## monoclinic Co1 Ni3 Pt2 (space group Cm)
EAM (force field) results
remark: without LO-TO splitting
highest phonon wavenumber at q = 0 (without LO–TO splitting): 281 cm^-1

## orthorhombic Ba2 Cu1 O3 (space group Immm), S on the O site (next to 2 Cu), 1-in-15 replacement
LDA results
average DOS within approximately ±0.4 eV of the Fermi level: 0.133 states/eV per atom

## HgAs2 (space group P-3m1), (10-11) surface, 13.9 Å film
LDA results
remark: doubtful: it includes the strain energy of another functional's geometry
surface energy per unit area: 0.7 J m-2

## baddeleyite-type TiO₂, Lu on the Ti site, 1-in-8 replacement
r²SCAN results
M_tot per cell: 0.975 μB
maximum atom-resolved spin moment: 0.149 μB

## monoclinic Ge1 Mn1 S4 (space group C2/m)
LDA results
remark: doubtful: it relaxed to a cell whose proportions differ from the given one's by over 8%
mean atomic volume: 17 Å³/atom

## monoclinic Si2 Zr1 (space group C2/c), Sb on the Si site (next to 2 Si and 6 Zr), 1-in-20 replacement
r2SCAN+SOC results
average DOS within approximately ±0.4 eV of the Fermi level: 0.294 states/eV per atom

## monoclinic C3 Se2 Y6 (space group C2/m), neutral Se vacancy, 33-atom cell, chemical potentials of the pure elements
HSE results
remark: doubtful: it includes the strain energy of another functional's geometry
defect formation enthalpy ΔHf: 4.4 eV

## monoclinic Mo1 S3 Se1 V1 (space group Pm), freestanding sheet, 1L
r2SCAN+D3(BJ) results
cleaving energy: 0.5 J m-2